DFT results

Within DFT-r2SCAN, potassium strontium carbonate fluoride (P-6m2, no. 187) is found to have a maximum longitudinal piezoelectric strain coefficient of 9.5 pC/N, an e_33,max of 0.47 C m⁻², a piezoelectric voltage coefficient g_33 along the direction of its maximum of 75.3 mV m/N, a hydrostatic piezoelectric strain constant of 0.0 pC/N and a maximum shear piezoelectric coefficient of 19.0 pC/N.